Calculations on a vacancy on the F sublattice in cubic perovskite CaCsF$_{3}$ (Δμ at the growth limit of lowest defect ΔH$_{f}$) with r2SCAN with HSE06 band edges yield a formation energy with Fermi level at valence band top (charge +1) of -5.89 eV, a formation energy with Fermi level at valence band top (charge 0) of 0.90 eV and a formation energy with Fermi level at valence band top (charge -1) of 9.57 eV.
Calculations on a neutral Hf vacancy in HfSiSe (space group P4/nmm) (Hf-rich) with r²SCAN yield a unrelaxed formation energy of 4.62 eV.
Calculations on substitutional Al on the Zn site in MgSe$_{2}$Zn (space group Pna2$_{1}$) (Δμ at the growth limit of lowest defect ΔH$_{f}$) with r2SCAN+rVV10 with HSE06 band edges yield a formation energy with Fermi level at valence band top (charge +1) of -1.89 eV, a formation energy with Fermi level at valence band top (charge 0) of 1.19 eV and a formation energy with Fermi level at valence band top (charge -1) of 4.63 eV.
Calculations on a native S interstitial in olivine-type Mg$_{2}$S$_{4}$Si with r2SCAN with HSE06 band edges yield a transition level above valence band (+2/+1) of 0.57 eV, a transition level below conduction band (+2/+1) of 3.45 eV, a transition level above valence band (+1/0) of 0.72 eV, a transition level below conduction band (+1/0) of 3.30 eV, a transition level above valence band (0/-2) of 3.15 eV and a transition level below conduction band (0/-2) of 0.87 eV.
With r²SCAN, we obtain for the (20$\bar{1}$) In$_{2}$PtSr$_{2}$ surface (space group C2/m) (top layer Sr, then Sr and In) an outer atoms move out from slab middle (Sr) of -0.21 Å.
Calculations on the (011) Pd$_{2}$V surface (space group Immm) (top layer Pd, then V) with r²SCAN yield a surface energy of 2.17 J/m2.
Calculations on a pair made of substitutional Al on the Hf site and substitutional Ta on the Hf site in HfO$_{4}$Zr (space group Pc) (ordered alloy structure) with HSE (remark: another spin is within 0.1 eV) yield a net spin moment (charge -2) of 2 μB.
With HSE, we obtain for substitutional S on the O site in MoO$_{3}$-II (reduced coordinates (0.6, 0.25, 0.18), position 2e) a zero phonon line (electron capture at charge +4) of 1.95 eV, a relaxation energy (electron capture at charge +4) of 0.25 eV, a mean phonon energy (electron capture at charge +4) of 68 meV, a lower bound on the Huang Rhys factor (electron capture at charge +4) of 3.7, a classical barrier to nonradiative capture (electron capture at charge +4) of 2.89 eV and an emission peak if radiative (electron capture at charge +4) of 1.70 eV.
With r2SCAN with HSE06 band edges, we obtain for Al in an interstitial position in rutile O$_{2}$Sn (space group P4$_{2}$/mnm) (remark: further charges may be stable) a transition level above valence band (+3/+2) of 2.62 eV, a transition level below conduction band (+3/+2) of 0.22 eV, a transition level below conduction band (+2/+1) of 0.10 eV and a transition level below conduction band (+1/0) of 0.02 eV.
With r²SCAN, we obtain for a pair made of a vacancy on the Si sublattice and O in an interstitial position in beta-N$_{4}$Si$_{3}$ (space group P6$_{3}$/m) (remark: v_Si–O_i(+2) can rearrange into a lower defect; v_Si–O_i can rearrange into a lower defect) a transition level above valence band (+3/+2) of -0.43 eV.
With r2SCAN with HSE06 band edges, we obtain for substitutional Se on the Sb site in PtSbSi (space group Pbca) (Δμ at the growth limit of lowest defect ΔH$_{f}$) a formation energy with Fermi level at valence band top (charge +1) of 0.56 eV and a formation energy with Fermi level at valence band top (charge 0) of 0.94 eV.
Calculations on substitutional Cr on the Er site in Bi$_{2}$ClErO$_{4}$ (space group P4/mmm) with r2SCAN with HSE06 band edges yield a zero phonon line (electron capture at charge +1) of 1.30 eV, a relaxation energy (electron capture at charge +1) of 1.32 eV, a mean phonon energy (electron capture at charge +1) of 44 meV and a classical barrier to nonradiative capture (electron capture at charge +1) of 0.00 eV.